{"formula": "rhombohedral Ga2AsSb", "sg": "R3m", "case": "(11-20) surface, 10.4 Å thick", "xc": "r²SCAN", "remark": "doubtful: it includes the strain energy of another functional's geometry", "surface formation energy [J/m2]": 0.56}
{"formula": "tetragonal Ga4NP3", "sg": "P-4m2", "case": "neutral native P interstitial (P_i), 32 atoms/cell", "xc": "HSE", "calculated widest gap in the density of states around E_F [eV]": 1.003, "calculated gap between the highest occupied and lowest unoccupied levels [eV]": 1.003, "total spin magnetic moment of the cell [μ_B]": 1, "highest spin magnetic moment among all atomic sites [μ_B]": 0.102}
{"formula": "monoclinic BiSbSe2Te", "sg": "Cm", "case": "Cl on the Se site (ClSe) (site 1 of 4), substitution level 1/12", "xc": "rev-vdW-DF2", "substitution energy E_sub [eV]": -0.30}
{"formula": "β-molybdenum diboride", "case": "neutral N interstitial defect (N_i), 24 atoms/cell", "xc": "GGA-PBE", "density of states within about 0.4 eV of the Fermi energy [states/eV per atom]": 0.224}
{"formula": "trigonal PtS2 (platinum disulphide)", "sg": "P-3m1", "case": "Cl on the S site (ClS), -0.8% biaxial strain in the (0001) plane, 1/18 doping", "xc": "HSE", "remark": "doubtful", "total spin magnetic moment of the cell [μ_B]": 0.000, "highest spin magnetic moment among all atomic sites [μ_B]": 0.000}
{"formula": "trigonal Si5C", "sg": "P3m1", "case": "(11-20) surface, 5.4 Å thick", "xc": "GGA-PBE", "surface formation energy [J/m2]": 0.88}
{"formula": "rhombohedral Sn3Ge3N8", "sg": "R-3m", "case": "neutral vacancy on the Ge sublattice (VGe) (6-fold site), 28-atom simulation cell, with respect to the elemental phases", "xc": "revPBE", "remark": "doubtful: it includes the strain energy of another functional's geometry", "formation enthalpy [eV]": 6.10}
{"formula": "B1 zinc monoxide", "case": "(001) surface, 17.1 Å thick", "xc": "GGA-PBE", "remark": "doubtful: it includes the strain energy of another functional's geometry", "surface formation energy [J/m2]": 0.49}